{"compound": "LiTi₅C₄O₂", "space_group": "No. 164", "method": "r2SCAN", "shear modulus μ [GPa]": 143, "Young's modulus (Y) [GPa]": 347}
{"compound": "Pt₃Zn₂Ga intermetallic", "space_group": "No. 47", "system": "spin-orbit: if heavy", "method": "the Boltzmann equation for a metal (on r2SCAN's electron-phonon coupling, with PBEsol's spin-orbit correction)", "resistivity due to phonon scattering at 300 K, calculated with the r2SCAN functional and any correction for spin-orbit interaction [μΩ·cm]": 6.67, "phonon-limited electrical resistivity at 300 K in the lowest-resistivity direction [μΩ·cm]": 4.84, "ratio of the largest to the smallest principal resistivity": 1.84, "conduction-electron mean free path at 300 K calculated with r2SCAN plus any correction for spin-orbit interaction [nm]": 22.1, "electron Drude lifetime τ_D at T = 300 K from r2SCAN, with spin–orbit correction if any [fs]": 15.6, "r2SCAN square-wire resistivity ρ (w = 8 nm, T = 300 K, any SOC correction included) [μΩ·cm]": 14.9}
{"compound": "Ti₂Cu₃ intermetallic", "space_group": "No. 139", "method": "r2SCAN", "ρ [g/cm³]": 6.97, "E_compound − E_competing phases [meV atom⁻¹]": 40, "energy of cohesion [eV atom⁻¹]": 4.31, "electronic DOS g(E_F) [per eV per atom]": 0.53}
{"compound": "FeCoSi2", "space_group": "R3", "system": "(10-14) surface", "method": "r2SCAN", "surface energy per unit area [J/m²]": 2.16}
{"compound": "iridium nitride (IrN₂)", "space_group": "No. 14", "method": "r2SCAN", "ΔH_f [eV atom⁻¹]": 0.31}
{"compound": "SrGa4ThN6", "space_group": "Cm", "method": "PBEsol", "incompressibility [GPa]": 142}
{"compound": "magnesium hafnium zirconium nitride (MgHf₂ZrN₄)", "space_group": "No. 139", "system": "spin-orbit: if heavy", "method": "Ziman's formula (on r2SCAN's electron-phonon coupling, with PBEsol's spin-orbit correction)", "(1/ρ)(dρ/dT) of the phonon-limited resistivity at 300 K in r2SCAN with any SOC correction [% per K]": 0.436}
{"compound": "Ta₂WRu intermetallic", "space_group": "No. 225", "system": "(110) face", "method": "r2SCAN", "work function Φ [eV]": 4.71}
{"compound": "KPOF₅", "space_group": "No. 2", "method": "the Bethe-Salpeter equation for an X-ray absorption spectrum (on r2SCAN's bands)", "Bethe–Salpeter O 1s photoabsorption cross section at the lowest-energy peak [Mb]": 5.69}
{"compound": "Sc₂TcCu intermetallic", "space_group": "No. 225", "method": "phonons alone in PBEsol, at 300 K, with spin-orbit coupling", "intrinsic (phonon-limited) resistivity ρ_e-ph at T = 300 K with spin-orbit coupling (SOC) [μΩ·cm]": 12.66, "electron MFP at 300 K, SOC included [nm]": 10.8}
{"compound": "indium hafnium oxide (In₈Hf₂O₁₅)", "space_group": "No. 15", "system": "wavelength: 633, thickness: 10", "method": "r2SCAN, for the best-conducting or the mean polarisation", "lowest plasmon excitation energy (polarization-averaged or polarized along the best-conducting direction) [eV]": 1.47}
{"compound": "bismuth sulfide (Bi₂S₃)", "space_group": "No. 62", "system": "carriers: holes, per-atom: 0.1", "method": "r2SCAN", "superconducting T_c at 0.1 holes/atom (r2SCAN) [K]": 3.9, "anisotropic T_c at a doping of 0.1 holes per atom (r2SCAN) [K]": 4.5, "λ (r2SCAN, 0.1 holes/atom)": 0.72, "logarithmic average phonon frequency ω_log at 0.1 holes per atom in r2SCAN [meV]": 10.1}
{"compound": "Ba3GeO", "space_group": "Pnma", "method": "r2SCAN", "remark": "without LO-TO splitting", "ω_max(Γ) [cm^-1]": 297}
{"compound": "gallium molybdenum oxide (GaMoO₄)", "space_group": "No. 109", "method": "r2SCAN+U", "ρ [g/cm³]": 5.99, "E_compound − E_competing phases [meV atom⁻¹]": 20}
{"compound": "AuSi₂P₃", "space_group": "No. 36", "system": "(100) face", "method": "r2SCAN", "surface energy per unit area [J/m²]": 0.57}
{"compound": "technetium silicide (Tc₅Si₃)", "space_group": "No. 123", "system": "(001) face", "method": "r2SCAN", "surface energy per unit area [J/m²]": 2.33}